First-principles data

compound & space group & case & functional & remark & result \\
\hline
amorphous-phase HfO₂ & - & reaction Hf-O + H2 → Hf-H + H-O of one molecule with one Hf-O bond, at a typical 2.2 Å bond making Hf–O–Hf angles of 103° and 144°, target Hf bonded to 8 O, leaving O to 3 Hf & PBE0-D3(BJ) on r2SCAN+rVV10 geometries & a learned potential made the glass; the attacked bond doesn't fully break; a higher saddle may lie on the way & calculated Eg (Γ point, TS) 5.85 eV \\
Ag_6/α-cristobalite SiO₂(101) with 4.9 single Si–OH groups per nm² & - & lowest in energy among the heaped or upright isomers & r2SCAN+rVV10 & - & minimum intra-cluster Ag-Ag bond length 2.64 Å; distance to the nearest surface O atom 2.40 Å; cluster charge by Bader (QTAIM) partitioning 0.11 e; net spin magnetisation of the cluster by Hirshfeld partitioning 0.0 Bohr magnetons; cluster adhesion energy referenced to the unrelaxed gas-phase cluster in its supported shape (positive means bound) 1.51 eV \\
clean (111) surface of copper & - & tetrakis(dimethylamido)hafnium adsorbed on a full inhibitor layer of butanethiol (bound by BuSH → C4H9S* + ½ H2; 6.1 per nm²), less one molecule per cell,, 1.48 nm² supercell & rev-vdW-DF2//r2SCAN+rVV10 & not checked against measurements & E_ads of the molecule (negative = bound) -0.59 eV \\
the second intermediate in the aqueous cleavage of the Si-O bond of Si-OH at a corner of the cube Si8O12, whose other corners bear H (a cluster model of SiO2) by HF with H3O⁺ & - & 3 further explicit waters, etchant at 1 mol/L, its parts already together, associative path; at this point: adduct & B3LYP-D4/C-PCM & - & Si-O bond distance (bond to the leaving group) 1.798 Å; interatomic distance between Si and F in the new bond 1.786 Å; angle of the new bond relative to the bond to the leaving group 178 deg \\
surface dissociation step O₂(ad) → 2 O(ad) on rhodium(111) with a pre-existing oxygen coverage of 9.9 atoms per nm² & - & surface cell area 1.01 nm² & r2SCAN+rVV10//rev-vdW-DF2 & the same calculation in rev-vdW-DF2 missed its lab check on clean surfaces' barriers; the layer rearranges into a higher form than its reference, and a lower one may exist; the search may have missed a lower arrangement of the layer; any barrier to entering the layer is left out; the slab's lower magnetic state isn't used & transition-state energy referenced to the vapour-phase reactant 0.33 eV \\
Mo-site Ir in free-standing 2H-MoTe₂ single layer & - & - & dielectric-dependent range-separated hybrid r2SCAN & a charge is only barely stable & favoured charge state q for EF in the middle of the gap 0.00 e; highest accessible stable charge state q 2 e; smallest stable q (signed) -1 e \\
InGaZnO₄ in a low-density amorphous state at 5.24 g/cm³ & - & In atom (bonded to 5 O; 3.56 Å from the defect) at an O vacancy holding one H (charge -1; as H on metal; the missing O was bonded to 2 In and 1 Zn; nearest metals In at 1.6 Å, In at 1.8 Å, Zn at 2.2 Å, Zn at 2.6 Å and In at 3.4 Å) & DFT (r2SCAN) & such values missed their lab check, which had only other elements; a learned potential made the glass; metals trap two of the electrons, and in HSE06 such forms are almost never as stable as charge +1 & ¹¹⁵In NMR quadrupolar coupling parameter C_Q -398 MHz; EFG asymmetry parameter η 0.40 \\
the gas-phase dissociative ionization e⁻ + SiH2(OSiMe3) → SiH2⁺ + OSiMe3 + 2 e⁻ & - & - & B2GP-PLYP-D3(BJ)//ωB97X-D3(BJ) & not checked against measurements & thermochemical reaction threshold ΔE(0 K) 13.55 eV \\
NiAl & Pm-3m & Ag migration by the vacancy mechanism, on Al's site, paired with a vacancy of Al, rich limits set by the pure elements or spontaneous vacancies, ignoring other compounds & DFT (r2SCAN) & this method missed its lab check; diffusion in real samples may be far faster & activation energy for diffusion including vacancy formation in the nickel-rich limit 3.00 eV; activation energy for diffusion including vacancy formation in the aluminum-rich limit 4.06 eV \\
otherwise clean Si(001)-2×1 & - & band of the Si-H stretch of SiH bonded to Ge and two Si (one mode per cell) at the reacting site before the step H* + Cl* → HCl(g) (at the two atoms of one dimer (Si-H and Ge-Cl)), 2.4 nm² cell & rev-vdW-DF2 & - & band position (harmonic approximation) 2102 cm^-1 \\
polar Pca2₁ ZrO₂ containing Yb on 12.5% of cation sites together with compensating O-site vacancies on 3.12% of O sites & - & cell relaxed to zero stress, single Zr₂₈Yb₄O₆₂ SQS, lowest-energy polarization inversion path found with no imposed uniformity, 32 f.u. & r2SCAN+rVV10 & 4f levels left out & volume per cation at the transition state 34.28 Å3; calculated E_gap (at the transition state) 4.17 eV \\
Ru(0001), with a full layer of H in fcc hollows & - & band of the in-plane vibration of H bonded to three Ru (the higher in wavenumber of 2 such; 6 modes per cell), cell area 1.0 nm² & r2SCAN+rVV10 & not checked against measurements & infrared intensity per cell for polarization perpendicular to the surface 0.0 km/mol \\
otherwise H-terminated 4H-SiC(0001) & - & reaction H2(g) + Cl* → H* + HCl(g) (exchange with a surface group; the two bonds swap partners) at a surface Si atom, neighbouring Si site occupied by H, cell area 0.98 nm² & transition-state theory on ωB97M-V//r2SCAN+rVV10 with a CCSD(T) cluster correction & not checked against measurements & log10 of the number of barrier crossings per second per free site from the gas at 1 Torr, 1100 °C -6.4; log10 of the number of barrier crossings per second per free site from the gas at 1 Torr, 1350 °C -4.7; log10 of the number of barrier crossings per second per free site from the gas at 1 Torr, 1600 °C -3.5 \\
cubic Y2O3 & Ia-3 & Ta on Y's site, on the 24d site with 6 O neighbours at a mean 2.28 Å & r2SCAN with HSE06 band edges & - & ZPL position for hole capture by a center of charge 0 4.62 eV; lattice reorganization energy λ (h⁺ capture, initial q = 0) 1.45 eV; mean phonon energy ħω for hole capture at q = 0 43 meV; classical activation barrier to radiationless hole capture at a centre of charge 0 1.72 eV; luminescence band width at 300 K for capture of a hole by the defect with charge 0 0.71 eV \\
MoS₂ (monolayer) & - & one impact of a neutral 5 eV H atom, incident along the normal, aimed at a point 0.1 Å from the highest Mo atom, on a line that passes 1.77 Å from S at the top and 1.80 Å from S at the top, slab at 0 K & r2SCAN molecular dynamics & not checked against measurements; one trajectory, not a mean & E_kin(reflected H) 4.70 eV; reflected H energy as a percentage of its incident energy 94.0 %; exit angle of the scattered H from the surface normal 15 deg; angle between the incoming and outgoing velocity vectors of the reflected hydrogen 165 deg \\
an adlayer of NH on Si-terminated NiSi2(111) & - & 1.15 nm² cell & rev-vdW-DF2 & the surface itself rearranges; at best metastable in rev-vdW-DF2; lies above a mixture of thinner and denser layers in rev-vdW-DF2 & work function for an areal density of 11.3 adsorbates per nm² 4.09 eV; average QTAIM (Bader) charge per adsorbate at 11.3 nm⁻² -1.35 e \\
gas-phase dissociation GaH3(NCMe)⁺ → GaH3⁺ (as loosely held pieces) + MeCN & - & NCMe: acetonitrile & ωB97M-V//ωB97X-D3(BJ) & not checked against measurements & reaction energy for dissociation at 0 K 2.13 eV \\
gaseous CH2F & - & name: fluoromethyl radical & binary-encounter-Bethe (BEB) theory on Hartree-Fock orbitals with an ωB97M-V threshold & not checked against measurements & Maxwellian-averaged ionization rate coefficient at an electron temperature of 2 eV 7.1e-17 m³/s; Maxwellian-averaged ionization rate coefficient at an electron temperature of 3 eV 5.1e-16 m³/s; Maxwellian-averaged ionization rate coefficient at an electron temperature of 5 eV 3.2e-15 m³/s; Maxwellian-averaged ionization rate coefficient at an electron temperature of 10 eV 1.9e-14 m³/s \\
Si0.5Ge0.5(100)-(2×1), with one H on each dimer atom & - & etch step (*Ge)2(*SiH)GeH + CF3(g) → (*Ge)2(*SiH)Ge• + CHF3(g) (CF3• taking H), 1.22 nm² cell & HSE06-D3(BJ)//r2SCAN+rVV10 & this method missed its lab check on barriers; no saddle was found; one random arrangement of the alloy; semilocal DFT tends to lower or remove radicals' barriers; the barrier from the intact adsorbed state is unknown & Ea,overall (largest rise from any state to a later one, incl. desorption) 0.17 eV \\
O dangling bond (backed by one Si) near the interface of SiO2 on Si(001) under 1.5% biaxial tension & - & 5.4 Å deep in a-SiO₂, measured from interface 1 & TASK & one site in one model; one charge is only metastable; the same calculation in HSE06 missed its lab check & E(0/-1) − EV, with EV of Si -0.68 eV \\
gaseous MoEt4 & - & - & PBE0-D3(BJ) & - & distance from the central Mo to the ligand C atom 2.095 Å; IAO net atomic charge on the central molybdenum atom 1.10 e; Bader charge of the central Mo atom 1.54 e \\
interstitial H in a stack of amorphous Al2O3 between TiN(001) electrodes with 5.2 more O per nm² & - & 2.5 Å from the electrode's outer plane at interface 1, 8.6×10¹³ per cm² & DFT (PBEsol) & one site in one model; only its sign was checked against measurements & shift in electron barrier height (positive if the EWF increases) -0.32 eV \\
(Al, Ta) co-doped rutile TiO₂ with 1 Al and 1 Ta on Ti sites in 8 formula units & - & most stable configuration found, pseudomorphic (110) film on IrO₂, Cm symmetry, parent rutile axes a ≤ b, monodomain, 0 K, fixed strain & r2SCAN+rVV10 with PBEsol's Born charges and ε∞ & this method missed its lab check; for one orientation of the dopants; the cell is polar, so this may be a frozen ferroelectric's response; undoped rutile TiO2 comes out much too soft & minimum principal static relative permittivity 79.2; intermediate principal value of the static permittivity tensor 226; max. principal static k-value 237 \\
amorphous oxide with a metal composition of In:Ga:Zn = 1:3:2 & - & H atom (of a hydroxyl; nearest O at 0.981 and 2.07 Å; its O has Ga at 1.88 Å (which has 4 O), Zn at 1.97 Å (4 O), Zn at 2.39 Å (5 O)) at interstitial H (charge +1; as a hydroxyl; nearest metals Ga at 2.3 Å, Zn at 2.4 Å, Zn at 2.7 Å, Zn at 2.7 Å and Ga at 3.2 Å) & DFT (r2SCAN) & such values missed their lab check, which had only other elements; a learned potential made the glass & ²H QCC (C_Q) 0.247 MHz; EFG asymmetry parameter η 0.08 \\